According to r2SCAN meta-GGA, an α-In2Se3-type monolayer of In2S3 (in a form that is polar, but stacked as AbBaC, on its own relaxed lattice) (remark: not checked against measurements) has an energy relative to the polar form of 4.44 meV per 5-atom cell.

According to DFT (PBEsol), an α-In2Se3-type monolayer of Ga2S3 (at -4% biaxial strain, in a form with sixfold metals and the middle anion moved towards a lower metal, on the polar form's lattice) (remark: not checked against measurements) has an energy relative to the polar form of 51.90 meV per 5-atom cell.

According to r²SCAN+rVV10, a Ga₂Se₃ monolayer in the α-In₂Se₃ structural family (at -1% biaxial strain, in a form with sixfold metals and the middle anion moved along a lattice vector, on the polar form's lattice) (remark: not checked against measurements) has an energy relative to the polar form of 53.34 meV per 5-atom cell.

According to r²SCAN+rVV10, single-layer α-In₂Se₃ (lowest form kept from a search in a 3×1 cell, on the polar form's lattice, space group P1) (remark: not checked against measurements; only roughly relaxed, and may have returned to the polar or another known form) has an energy relative to the polar form of 0 meV per 5-atom cell, a magnitude of the electrostatic potential step across it of 0.100 V and a separation of the two outermost atomic planes of 6.45 angstrom.